Simulation summary

At the r2SCAN+U level, TiZrAmEuO<sub>6</sub> (space group F-43m, #216) shows an average Bader charge of Eu of 1.65 e, an average Bader charge of Am of 1.67 e, an average Bader charge of Zr of 2.59 e, an average Bader charge of Ti of 2.35 e and an average Bader charge of O of -1.38 e.
At the r2SCAN level, Hf5CuZn4 (space group P4/mmm) shows an average Bader charge of Hf of 1.12 e, an average Bader charge of Cu of -1.26 e and an average Bader charge of Zn of -1.08 e.
At the r2SCAN level, InCa<sub>2</sub>N<sub>2</sub> (space group C2/m, #12) shows an average Bader charge of Ca of 1.41 e, an average Bader charge of In of 0.60 e and an average Bader charge of N of -1.71 e.
According to r2SCAN+rVV10, Bi<sub>2</sub>In<sub>2</sub>Mg (space group Cm, #8) has an average Bader charge of Mg of 1.46 e, an average Bader charge of In of 0.20 e and an average Bader charge of Bi of -0.93 e.
At the r2SCAN level, PdRhTa<sub>6</sub> (space group Pm-3, #200) shows an average Bader charge of Ta of 0.57 e, an average Bader charge of Rh of -1.79 e and an average Bader charge of Pd of -1.62 e.
At the r2SCAN level, Cu<sub>4</sub>Pt<sub>3</sub> (space group Imm2, #44) shows an average Bader charge of Pt of -0.35 e and an average Bader charge of Cu of 0.26 e.
At the r2SCAN level, SnSc<sub>6</sub>Si<sub>2</sub>Se<sub>3</sub> (space group C2/m, #12) shows an average Bader charge of Sc of 1.60 e, an average Bader charge of Sn of -1.56 e, an average Bader charge of Si of -1.89 e and an average Bader charge of Se of -1.41 e.
According to r2SCAN, Au<sub>6</sub>RbCs<sub>5</sub> (space group Immm, #71) has an average Bader charge of Cs of 0.77 e, an average Bader charge of Rb of 0.79 e and an average Bader charge of Au of -0.77 e.